First-principles data

We ran r2SCAN+rVV10 on Na<sub>5</sub>SbS<sub>4</sub>Cl<sub>2</sub> in Amm2 and found that its theoretical minimum direct energy gap is 2.70 eV.
When Mg<sub>9</sub>Se<sub>8</sub>I<sub>2</sub> in P-3m1 is calculated with r²SCAN, the r2SCAN electronic dielectric constant is 5.44.